First-principles data

RPBE ΔSCF on r²SCAN+rVV10 geometries run on Mo(110) with half a monolayer of O adsorbed at three-fold hollows in a (2×1) pattern, surface Mo atom (bonded to O and 10 Mo, and to F of the adsorbate; 1.1 Å below the adsorbate-free surface's top heavy atom) beside intact adsorbed HF, surface coverage 0.89 nm⁻² (remark: its lab check passed, but had no case like this; at best metastable, as a reacted form is lower) finished: core-level Mo 3d5/2 binding energy (from the Fermi level, calibrated to one measured line) = 228.03 eV, core-level Mo 3d5/2 binding-energy shift (relative to the substrate's own line) = 0.13 eV
RPBE//r²SCAN+rVV10 run on α-cristobalite SiO₂(101) surface with 4.9 single silanol groups/nm², reaction O-H* + SiMe3(NHSiMe3) → O-SiMe2(NHSiMe3)* + CH4 (first ligand exchange), simulation box cross-sectional area: 1.63 nm2 (remark: not checked against measurements) finished: adsorption energy before reaction (negative if bound) = 0.26 eV, reaction energy (from the separated reactants to the separated products) = -1.28 eV, reaction energy (from the separated reactants to the adsorbed products, before desorption) = -1.16 eV, desorption energy of the gaseous product = -0.12 eV
LDA on PBEsol geometries run on Ti₅Si₃ (amorphous), quenched from the melt (remark: a learned potential made the glass) finished: density of states at the Fermi level = 0.89 states/(eV atom), energy above the P63/mcm crystal = 0.276 eV/atom
ωB97M-V/SMD//B3LYP-D4 with 12 explicit outer waters run on [Ni(C₃H₁₀N₂)(H₂O)₄]2+ (solvent: water), octahedral, triplet, ligand bound by 2 amine N; ligand, in any protonation state: 1,3-diaminopropane finished: total intrinsic atomic orbital charge on the outer waters = 0.41 e
CCSD(T)//PBE0-D3(BJ) run on the gas-phase reaction Ir(EtCp)(C2H4)2 + NH3 → Ir(NH2)(C2H4)2 + EtCpH (remark: not checked against measurements) finished: reaction enthalpy at 298 K = 228.3 kJ/mol
transition-state theory on rev-vdW-DF2//r²SCAN+rVV10 run on bare ruthenium(0001), pentakis(dimethylamido)tantalum adsorbed, cell footprint 1.01 nm², gas pressure set to 10 Pa (remark: this method missed its lab check on desorption) finished: log10 of the equilibrium fractional coverage by the intact molecule, ignoring reactions (250 °C) = -2.7
r2SCAN run on amorphous In-Ga-Zn oxide (In:Ga:Zn = 1:3:6), Zn atom (bonded to 4 O; 3.39 Å from the defect) at an O vacancy (charge 0; the missing O was bonded to 2 Ga and 2 Zn; nearest metals Ga at 1.4 Å, Ga at 1.6 Å, Zn at 2.1 Å, Zn at 2.5 Å and Zn at 3.3 Å) (remark: not checked against measurements; a learned potential made the glass; with the core hole its sign may differ) finished: initial-state Zn 1s binding-energy shift (relative to its element's mean in the defect-free film) = -0.10 eV, initial-state Zn 1s binding-energy shift (relative to the same atom without the defect) = -0.07 eV
r2SCAN run on β-Ga2O3 (C2/m), Ge on Ga's site next to interstitial O, in its lowest form at each charge (remark: the pair may not be bound; the supercell may bias an open shell's anisotropy; not checked against measurements) finished: slope of the formation energy with tensile biaxial strain in the (001) plane (charge +2, Fermi level at the valence band top) = -127 meV/%, slope of the formation energy with tensile strain under uniaxial stress along [100] (charge +2, Fermi level at the valence band top) = -13 meV/%